The (101) surface plane of BaFe2Si2 (I4/mmm) (slab thickness = 11.4 Å) was studied in DFT-HSE06 (remark: doubtful: it includes the strain energy of another functional's geometry), where its surface energy equals -0.6 J/m2. Within DFT-HSE06, the (11-20) surface plane of Ba2PI (R-3m) (slab thickness = 9.4 Å) is found to have a surface energy of 0.5 J/m2. The (100) surface plane of Zn2Ge3O8 (C2/m) (slab thickness = 9.6 Å) was studied in DFT-HSE06, where its surface energy equals 0.5 J/m2. The (010) surface plane of Au5Zn2Al2 (C2/m) (slab thickness = 8.7 Å) was studied in BLYP (remark: doubtful: it includes the strain energy of another functional's geometry), where its surface energy equals 0.5 J/m2. Within DFT-PBEsol, the (001) surface plane of KICl2 (potassium dichloroiodate) (C2/c) (slab thickness = 4.3 Å) is found to have a surface energy of 0.1 J/m2. The (100) surface plane of YInV2O8 (I-4m2) (slab thickness = 10.5 Å) was studied in HISS (remark: doubtful: it includes the strain energy of another functional's geometry), where its surface energy equals 0.6 J/m2. Within PET-OMAD-S (machine-learned potential), the (001) surface plane of beta-Mn-type Pd3Ag2S (slab thickness = 7.2 Å) is found to have a surface energy of 1.0 J/m2. Within DFT-r2SCAN, the (100) surface of MoRh2Co (I4/mmm) (5.6 Å film) is found to have a surface energy of 2.9 J/m2.